{"compound": "sodium barium thallium iodide (NaBa2TlI6)", "space_group": "R3, #146", "method": "r2SCAN meta-GGA", "ρ [g/cc]": 4.263, "mean nearest-neighbor separation [Å]": 3.319, "lattice parameter a [Å]": 8.610, "c lattice constant [Å]": 23.00, "average of the 6 shortest interatomic distances from the Na site [Å]": 3.270}
{"compound": "titanium tin nitride (Ti3SnN2)", "space_group": "P63/mmc, #194", "method": "r2SCAN meta-GGA", "ρ [g/cc]": 6.379, "mean nearest-neighbor separation [Å]": 2.240, "lattice parameter a [Å]": 3.056, "c lattice constant [Å]": 18.69, "average of the 12 shortest interatomic distances from the Sn site [Å]": 2.986}
{"compound": "Ir5Au", "space_group": "P4/mmm", "method": "r2SCAN meta-GGA", "ρ [g/cc]": 21.74, "mean nearest-neighbor separation [Å]": 2.688, "lattice parameter a [Å]": 2.739, "c lattice constant [Å]": 11.79, "average of the 12 shortest interatomic distances from the Ir site [Å]": 2.737}
{"compound": "Pb3ZnSSe3", "space_group": "Amm2, #38", "method": "HSE06 hybrid DFT", "ρ [g/cc]": 7.047, "mean nearest-neighbor separation [Å]": 2.658, "lattice parameter a [Å]": 4.234, "length of lattice vector b [Å]": 11.45, "c lattice constant [Å]": 9.292, "avg. NN distance (Se) [Å]": 2.559}
{"compound": "Mg-Sc-Ga compound MgScGa6", "space_group": "P4/mmm, #123", "method": "r2SCAN meta-GGA", "ρ [g/cc]": 5.854, "mean nearest-neighbor separation [Å]": 2.892, "lattice parameter a [Å]": 5.813, "c lattice constant [Å]": 4.093, "average of the 12 shortest interatomic distances from the Sc site [Å]": 2.910}
{"compound": "Ba-Pt-Pb compound BaPtPb3", "space_group": "I4mm, #107", "method": "r2SCAN meta-GGA", "ρ [g/cc]": 10.54, "mean nearest-neighbor separation [Å]": 2.940, "lattice parameter a [Å]": 5.094, "c lattice constant [Å]": 11.58, "first-shell ⟨d⟩ at the Pb site [Å]": 3.042}
{"compound": "Ba3SrTaNbS9", "space_group": "P3m1, #156", "method": "HSE06 hybrid DFT", "ρ [g/cc]": 4.306, "mean nearest-neighbor separation [Å]": 2.584, "lattice parameter a [Å]": 6.958, "c lattice constant [Å]": 9.770, "first-shell ⟨d⟩ at the S site [Å]": 2.460}
{"compound": "Sr-Ni-In compound SrNi2In3", "space_group": "P6/mmm, #191", "method": "r2SCAN meta-GGA", "ρ [g/cc]": 7.225, "mean nearest-neighbor separation [Å]": 2.789, "lattice parameter a [Å]": 6.056, "c lattice constant [Å]": 3.976, "average of the 8 shortest interatomic distances from the In site [Å]": 2.838}
{"compound": "platinum aluminum gallium germanide (Pt2AlGaGe2)", "space_group": "P-4m2, #115", "method": "r2SCAN meta-GGA", "ρ [g/cc]": 9.983, "mean nearest-neighbor separation [Å]": 2.568, "average bond length from Al to its 4 closest atoms [Å]": 2.553, "average bond length from Ga to its 4 closest atoms [Å]": 2.597}
{"compound": "Hf3TaO", "space_group": "Pm-3m", "system": "+4.5% uniaxial strain along [110]", "method": "r2SCAN meta-GGA", "ρ [g/cc]": 13.66, "mean nearest-neighbor separation [Å]": 2.401, "shortest Hf–X distance (X in the first shell) [Å]": 2.167, "largest Hf–ligand distance in the first coordination shell [Å]": 2.268, "mean strain normal to the load axis [%]": -1.172}
{"compound": "Ca2TlIO6", "space_group": "R3, #146", "method": "r2SCAN meta-GGA", "ρ [g/cc]": 5.441, "mean nearest-neighbor separation [Å]": 2.040, "lattice parameter a [Å]": 5.779, "c lattice constant [Å]": 16.06, "average of the 6 shortest interatomic distances from the Ca site [Å]": 2.396}
{"compound": "sodium potassium gold phosphide (NaKAuP)", "space_group": "Ama2, #40", "method": "r2SCAN meta-GGA", "ρ [g/cc]": 4.790, "mean nearest-neighbor separation [Å]": 2.746, "lattice parameter a [Å]": 6.068, "length of lattice vector b [Å]": 7.165, "c lattice constant [Å]": 9.250, "average of the 15 shortest interatomic distances from the Na site [Å]": 3.518}
{"compound": "Rb2Pb2STe2", "space_group": "C2/m, #12", "method": "r2SCAN meta-GGA", "ρ [g/cc]": 4.966, "mean nearest-neighbor separation [Å]": 3.026, "lattice parameter a [Å]": 16.33, "length of lattice vector b [Å]": 4.951, "c lattice constant [Å]": 8.426, "cell angle beta (conventional cell) [°]": 121.0}
{"compound": "CSi3", "space_group": "R3m", "method": "r2SCAN meta-GGA", "ρ [g/cc]": 2.712, "mean nearest-neighbor separation [Å]": 2.040, "lattice parameter a [Å]": 3.418, "c lattice constant [Å]": 34.96, "average of the 4 shortest interatomic distances from the C site [Å]": 2.014}
{"compound": "magnesium lead tin telluride (Mg2PbSnTe4)", "space_group": "Pmm2, #25", "method": "HSE06 hybrid DFT", "ρ [g/cc]": 6.126, "mean nearest-neighbor separation [Å]": 3.006, "lattice parameter a [Å]": 4.356, "length of lattice vector b [Å]": 6.276, "c lattice constant [Å]": 8.775, "average of the 6 shortest interatomic distances from the Te site [Å]": 3.110}
{"compound": "tin tungsten sulfide (SnWS4)", "space_group": "P-6m2, #187", "method": "r2SCAN+D3(BJ)", "ρ [g/cc]": 5.904, "mean nearest-neighbor separation [Å]": 2.495, "lattice parameter a [Å]": 3.368, "c lattice constant [Å]": 12.34, "average of the 6 shortest interatomic distances from the Sn site [Å]": 2.535}